Calculated properties

Rb2PdO2 (Immm) by r2SCAN → hole mass (along a) 0.93 m_e, hole mass (along b) 2.5 m_e